Simulation summary

GeS2 glass, one H2O molecule, at one cell's bottleneck, in a ring of 9 Ge and 9 S atoms, centred 2.72 Å from the nearest atom of the undisturbed glass, closest contact H to S 2.31 Å
functional: transition-state theory on r2SCAN+rVV10
remark: not checked against measurements; a learned potential made the glass; may hold only below about 10^3 Pa; a lower path may be missing; uncertain by an order of magnitude or more; a real film may be far more permeable
log10 P at 25 °C for that cell (dilute-gas permeability P in mol/(m·s·Pa)): -12.7

V2N (P-31m), vacancy-mediated Ir diffusion, substitutional on the V site, paired with a V vacancy, chemical potentials limited by the elemental phases or spontaneous vacancy formation, competing compounds neglected
functional: optB86b-vdW on r2SCAN geometries
remark: the same calculation in r2SCAN missed its lab check; diffusion in real samples may be far faster
V-rich activation energy for diffusion via equilibrium vacancies: 5.02 eV
N-rich activation energy for diffusion via equilibrium vacancies: 3.37 eV

bare RuAl(110) surface, ordered monolayer of the amine C10H6F17N (R-NH2 → RNH2*, R = 1H,1H,2H,2H-perfluorodecyl), 2.66 molecules per square nanometre, with 1 in the computational cell
functional: rev-vdW-DF2
remark: this kind of calculation missed its lab check; r2SCAN+rVV10's magnetism here may be an artefact; such tilts were far too large
tail tilt angle θ from the surface normal: 50 °

bare W(110), O atom (bonded to C and Si, and to W of the surface; one of 2 alike) of intact adsorbed Si(OEt)4, coverage 0.88 per nm²
functional: r2SCAN+rVV10
remark: partly dissociated, with a bond stretched by over 18%; at best metastable, as a reacted form is lower
O-C bond distance: 1.44 Å
O-Si bond distance: 1.76 Å
O–W bond length to the surface: 2.18 Å
vertical position with respect to the top non-H surface atom prior to adsorption: 2.3 Å

diamond (C), substitutional Pd atom, charge -2, spin 1, about C3v symmetry, nucleus: C with 3 C at 1.47 to 1.49 Å and 1 Pd at 1.88 Å, 1.88 Å from the atom with the most spin, mean of 3 alike
functional: r2SCAN on HSE06 geometries
Voronoi spin population of the atom: 0.260 electrons

a-Ta2O5 (4.7 OH/nm²), Cl atom (bonded to Hf; accepting an H bond from O; one of 3 alike) of intact adsorbed HfCl4, coverage 0.79 × 10¹⁴ cm⁻²
functional: HSE06 ΔSCF on r2SCAN+rVV10 geometries
remark: not checked against measurements; one small patch, and a learned potential made the glass; the surface is metastable, as it has a lower form
Cl 2p3/2 BE shift (reference: Cl attached to Hf in HfCl4 vapor): -3.06 eV

bare Cu(111), surface Cu atom (bonded to 9 Cu, and to 2 C of the adsorbate; 0.1 Å above the adsorbate-free surface's top heavy atom; one of 2 alike) beside intact adsorbed C2H2, coverage 1.14 per nm²
functional: r2SCAN on r2SCAN+rVV10 geometries
Q_Bader of Cu (ground state): 0.19 e
Bader charge of Cu with the core hole (hole charge included): 0.67 e

rhombohedral perovskite LaAlO3, vacant Al site adjacent to a Mg substitutional on Al, minimum-energy configuration at every charge state
functional: HSE06 hybrid DFT
remark: rough, as the host's stress is far from linear; the pair may not be bound; not checked against measurements
relaxation volume at charge -4, Fermi level at the top of the valence band: 18.3 Å^3
trace of the relaxation volume tensor for q = -4, E_F at the CBM: 24.1 Å^3
rate of change of the formation energy with equibiaxial tensile strain in (001), charge -4, Fermi level at the top of the valence band: -337 meV/%
minimum ∂E_form/∂ε over orientations, uniaxial tension along [100] with lateral relaxation, charge state -4, Fermi level at E_v: -104 meV/%
formation energy change per unit tensile strain under [100] uniaxial stress, highest value over orientations, q = -4, E_F at the valence band maximum: -59 meV/%

GeSe2 glass, reaction Ge-Se + H2S → Ge-SH + H-Se of one molecule with one Ge-Se bond, attack at the Ge of one GeSe4 unit, 2.36 Å bond taken as typical, leaving Se shared by 2 Ge with a bridging angle of 102°
functional: r2SCAN+rVV10
remark: not checked against measurements; a learned potential made the glass
encounter complex energy relative to the infinitely separated molecule and glass: 0.43 eV

near-interface In_Hf in an a-HfO2/a-InGa3Zn2O8 stack, d = 5.7 Å from interface 2 into a-HfO2, local coordination 7 × O
functional: HSE06 hybrid DFT
remark: one site in one model; a metastable level; involves a charge at which the stack's own anions bond to each other; not converged with the cell's size; this method missed its lab check
trap energy E_T − E_V for the +1/0 transition, with respect to the a-InGa3Zn2O8 valence band: 1.61 eV
conduction band minimum of amorphous InGa3Zn2O8 minus the (+1/0) charge transition level: 1.25 eV
trap energy E_T − E_V for the +1/0 transition, with respect to the a-HfO2 valence band: 1.51 eV
conduction band minimum of amorphous HfO2 minus the (+1/0) charge transition level: 4.05 eV

ZrSiO4 (I41/amd), interstitial Ta
functional: r2SCAN with HSE06 band edges
remark: a lower state may be missing; spin-orbit coupling matters here, and is left out; less sure for a partly filled d or f shell; an unsure finite-size correction; the host's gap may be too narrow
(4+/5+) transition level above the valence band: 2.48 eV
(4+/5+) transition level below the conduction band: 3.97 eV
(3+/4+) transition level above the valence band: 2.82 eV
(3+/4+) transition level below the conduction band: 3.63 eV
(2+/3+) triple donor level above the valence band: 3.64 eV
(2+/3+) triple donor level below the conduction band: 2.81 eV

CNH2* dissociation into NH2* and C* on Si-terminated HfSi(210), cell axes b < c < a
functional: r2SCAN+rVV10//rev-vdW-DF2
remark: not checked against measurements; the surface itself rearranges
ΔE of reaction with adsorbates at infinite separation: 0.15 eV

a-Hf0.5Zr0.5O2/a-SiO2 stack, Hf atom (bonded to 6 O at 1.99 to 2.15 Å; 3.7 Å from the defect's centre; 3.3 Å into the amorphous Hf0.5Zr0.5O2 from the interface) at interstitial H (charge +1; 4.6 Å into the amorphous Hf0.5Zr0.5O2 from the interface) in a stack
functional: HSE06 ΔSCF
remark: atoms' shifts narrowly missed their lab check; one small model of the interface; the frozen core made Hf's shifts 21% too large in test molecules
Hf 4f core-level shift relative to the same atom in the defect-free structure: 0.21 eV

AlN(10-10) slab, otherwise clean, reaction NH3(g) + C2H5* → NH2* + C2H6(g) (exchange with a surface group; the molecule's H atom bonds to the surface group's C atom, and the rest of the molecule stays on the surface) at a surface Al atom, next to one H-capped N atom, supercell area 1.23 nm²
functional: r2SCAN+rVV10
remark: not checked against measurements
activation energy from the adsorbed state: 1.55 eV
barrier height measured from the separated reactants: -0.51 eV
back-reaction barrier from the surface-bound products: 1.10 eV

F-terminated m-HfO2(-111) (18.3 F nm⁻²), reaction Hf(HCOO)2* + F* + HCOOH(g) → Hf(HCOO)3* + HF(g) at a top Hf atom (originally bonded to 6 F; already out on the surface, 6.3 Å from its lattice site), with surface reconstruction, 1.31 nm² surface cell
functional: rev-vdW-DF2//r2SCAN+rVV10
remark: not checked against measurements; includes a rearrangement of the surface; the surface has many rebuilt forms, and lower ones may exist; the surface is metastable, as it has a lower form
reaction energy of the ligand's uptake: 0.10 eV

additional iridium atom in the amorphous ZrO2 matrix, net charge +3, mean of per-cell minimum-energy sites
functional: r2SCAN meta-GGA
remark: this method missed its lab check; a learned potential made the glass
distance between Ir and the closest atom: 2.01 Å

hexagonal BN, interstitial H adjacent to a C substitutional on N, at the measured lattice, charge -1, spin 1/2, about C3v symmetry, nucleus: N with 3 B at 1.43 to 1.45 Å, 3.02 Å from the atom with the most spin, mean of 6 alike
functional: PBEsol on HSE06 geometries
remark: this charge is never the stable one
isotropic hyperfine parameter A_iso of ¹⁴N: -1.10 MHz
¹⁴N anisotropic hyperfine constant b (A∥ = a + 2b): 0.08 MHz
¹⁴N NQCC: -0.41 MHz
Voronoi spin population of the atom: 0.001 electrons

LiF (100), ligand transfer F* + SnCl4 → Cl* + SnFCl3, which hands Cl to a top Li atom (originally bonded to 5 F), A = 1.18 nm² per surface cell
functional: rev-vdW-DF2//r2SCAN+rVV10
remark: not checked against measurements
adsorption energy E_ads prior to reaction, with negative values for exothermic adsorption: -0.35 eV
overall reaction energy, separated reactants to separated products: 0.70 eV

rutile TiO2 (P42/mnm), Mo on Ti's site, charge 0, spin 1, about C2h symmetry, nucleus: Mo with 6 O at 1.97 to 2.05 Å, part of the defect and with the most spin
functional: HSE06 hybrid DFT
remark: transition-metal guests' couplings missed their lab check; the orbital term is left out, and may be large
⁹⁵Mo HFC tensor principal component closest to zero: 46.8 MHz
principal value of A(⁹⁵Mo) second largest in magnitude: 93.4 MHz
largest-magnitude principal component of the molybdenum-95 hyperfine interaction: 95.1 MHz
core contribution to the Fermi contact term of ⁹⁵Mo: 16.9 MHz

NbH4F···AlH2F product complex formed by gas-phase ligand exchange between NbH3F2 and AlH3, multiplicity = 1
functional: ωB97X-D3(BJ)
Mayer bond order of the additional H–Al bond between the two reactants: 0.43
Hirshfeld fragment charge (first reactant): -0.15 e

GaN, Ir substitutional on Ga, charge -1, spin 3/2, about C3v symmetry, nucleus: Ga with 4 N at 1.93 to 1.95 Å, 6.38 Å from the atom with the most spin, mean of 6 alike
functional: r2SCAN on HSE06 geometries
remark: the sign means little, as η is near 1
⁶⁹Ga quadrupole coupling constant: -3.91 MHz

β-SiC, Va(Si)-mediated Sb(Si) diffusion, path: the lowest for long-range travel, charge +1
functional: DFT (PBEsol)
remark: not checked against measurements
minimum eigenvalue of ΔP_ij = P_ij(saddle) − ⟨P_ij(ground state)⟩, averaged over orientations, P being the elastic dipole tensor (positive for expansion): -0.7 eV
intermediate principal value of the saddle-point elastic dipole tensor relative to the orientation-averaged ground state (positive = expansive): 11.4 eV
largest principal value of the saddle-point elastic dipole tensor relative to the orientationally averaged ground-state dipole tensor (positive for lattice expansion): 30.5 eV

bare Pd(111) surface, C atom (in CO; bonded to O, and to 3 Pd of the surface) of reacted W(CO)6 (split into C5O5W (on Pd) and CO (on Pd)), coverage 0.95 × 10¹⁴ cm⁻²
functional: PBEsol ΔSCF on r2SCAN+rVV10 geometries
remark: its lab check passed, but had no case like this; other products may be lower
binding energy of the C 1s photoemission line (zero at the Fermi level, calibrated using one measured line): 285.70 eV

Al(CH3CH(CH2)CH3)2(N(CH3)2) adsorbed on Al-terminated D023-ZrAl3(110)
functional: RPBE//rev-vdW-DF2
remark: the same calculation in rev-vdW-DF2 missed its lab check; some starts fell apart, so it may be short-lived
E_ad (negative = bound): -0.38 eV
formation energy ΔE_f with respect to solid aluminum and gaseous CH4, NH3 and H2: 8.10 eV

the reaction NH3* + O* → NH2* + OH* on Mo/Si-terminated tetragonal MoSi2(110)
functional: RPBE//rev-vdW-DF2
remark: not checked against measurements
ΔE of reaction with adsorbates at infinite separation: 0.54 eV

m-HfO2, Fe substitutional on Hf
functional: DD-RSH-CAM
remark: this method missed its lab check on levels
ZPL energy for hole capture by the -2 charge state: 4.58 eV
lattice relaxation energy for hole capture by the -2 charge state: 1.08 eV
mean phonon energy E_ph for capture of a hole by the -2 charge state: 73 meV
lower bound on the electron–phonon coupling strength (Huang–Rhys S) for hole capture at defect charge -2: 14.8
classical barrier for nonradiative hole capture in charge state -2: 2.81 eV
vertical emission energy for radiative hole capture by the -2 state: 3.49 eV

Li-B co-doped wurtzite ZnO with 8.33% Li and 8.33% B on the cation sites, stress-free, single Zn40Li4B4O48 special quasirandom structure, collective polarization reversal through the hexagonal-BN-like intermediate
functional: HSE06 on r2SCAN+rVV10 geometries
calculated electronic band gap (at the transition state): 2.52 eV

ordered Ga0.875Al0.125As (F-43m), interstitial Li, ordered alloy
functional: DD-RSH-CAM
remark: a lower state may be missing; this method missed its lab check
max. stable charge state q: 1 e
minimum stable charge q_min: 0.00 e

Ni2Al3 (P-3m1), vacancy-mediated Ru diffusion, Al-site substitutional–vacancy pair, vacancy also on the Al site
functional: PBEsol on r2SCAN geometries
remark: not checked against measurements; activation energies built on it missed their lab check
E_m in the (001) plane: 1.44 eV
E_m (3D), upper bound: 1.57 eV
energy of the highest solute–vacancy exchange transition state above the lowest-energy solute–vacancy pair: 1.44 eV

ZrSi2 (Cmcm), randomly placed Si atoms on Zr sites, 11.8 per 100 lattice sites, or 35% of the Zr sites
functional: DFT (PBEsol)
remark: the lattice partly rebuilt itself on relaxing; not fully relaxed
mass density: 4.24 g cm⁻³
volume change relative to the perfect crystal with the same number of lattice sites (uncertainty at least 0.5 percentage points): 0.1 %

ZnTe (F-43m), pure shear stress on the (111) plane in the [11-2] direction
functional: r2SCAN meta-GGA
ε_⊥ (normal to the slip plane) at shear strain γ = 42%: -1.9 %
ε_⊥ (normal to the slip plane) at shear strain γ = 45.5%: -2.3 %
ε_⊥ (normal to the slip plane) at shear strain γ = 49%: -2.6 %
ε_⊥ (normal to the slip plane) at shear strain γ = 52.5%: -3.0 %
ε_⊥ (normal to the slip plane) at shear strain γ = 56%: -3.4 %
ε_⊥ (normal to the slip plane) at shear strain γ = 57.8%: -3.3 %

near-interface Sn_Zn in an a-Al2O3/a-InGaZn4O7 stack, d = 0.3 Å from interface 2 into a-Al2O3, local coordination 3 × O
functional: HSE06 hybrid DFT
remark: one site in one model; this method missed its lab check
effective correlation energy U_eff at charge state +1: -0.41 eV